First-principles data

| Compound | Space group | Method | Result |
|---|---|---|---|
| Sr2NiZn | R3m | r2SCAN+rVV10 | real part of the relative permittivity at 633 nm -7.2; imaginary part of the dielectric function at 633 nm 11 |
| CdGa2TeO6 | C2/c | DFT (r2SCAN) | mean atoms-in-molecules (AIM) basin volume for Cd 14.2 Å³; mean atoms-in-molecules (AIM) basin volume for Ga 8.9 Å³; mean atoms-in-molecules (AIM) basin volume for Te 15.5 Å³; mean atoms-in-molecules (AIM) basin volume for O 14.0 Å³ |
| orthorhombic Sr2NiGa3 | Pmm2 | DFT (r2SCAN) | Sr 4d partial density of states at the Fermi level per eV per Sr atom 0.51; Ni 3d partial density of states at the Fermi level per eV per Ni atom 0.73; Ga 4s partial density of states at the Fermi level per eV per Ga atom 0.045; Ga 4p partial density of states at the Fermi level per eV per Ga atom 0.71 |
| orthorhombic Ba4AgCuO6 | Cmcm | DFT (r2SCAN) | E above hull 0.0 meV per atom; cohesive energy of the solid 4.81 eV/atom; ρ 6.40 g/cm^3 |
| orthorhombic Ti2MoGa3 | Cmmm | DFT (r2SCAN) | per-atom electron population of the occupied Ti(3d) states 2.9; mean energy of the filled titanium 3d states measured from the Fermi level -1.79 eV; per-atom electron population of the occupied Mo(4d) states 5.4; mean energy of the filled molybdenum 4d states measured from the Fermi level -2.25 eV; per-atom electron population of the occupied Ga(4s) states 1.1; mean energy of the filled gallium 4s states measured from the Fermi level -6.97 eV |
| Na2(UO2)3(P2O7)2 | P-1 | DFT (r2SCAN) | dNN(P–O) 1.50 Å; dNN(U–O) 1.76 Å; dNN(Na–O) 2.24 Å |
| rhombohedral BaTa2V2O11 | R-3m | r2SCAN shifted to the HSE06 gap | optical absorption edge at 1 μm⁻¹ (direct transitions only) 4.51 eV; computed absorption onset relative to the band gap 0.40 eV; optical absorption edge at 10 μm⁻¹ (direct transitions only) 4.83 eV; optical absorption coefficient for vertical transitions at a wavelength of 589 nm 0.00 per μm; theoretical maximum power conversion efficiency of a 0.5 μm thick solar cell from direct absorption 0.0 % |
| rhombohedral YAg3S3 | R-3 | hybrid DFT (HSE06) | computed minimum direct band gap 2.25 eV; computed SOC-corrected band gap 2.25 eV |